Calculated properties

We ran LAK ΔSCF on r2SCAN geometries on an O atom (neighbours Ga at 1.84 Å (which has 4 O), Ga at 1.89 Å (4 O), Zn at 1.96 Å (4 O)) in amorphous oxide with a metal composition of In:Ga:Zn = 1:4:1 (quenched structure 7, no defects) (remark: not checked against measurements; a learned potential made the glass) and found that its E_B(O 1s) − ⟨E_B(O 1s, defect-free film)⟩ is 0.16 eV.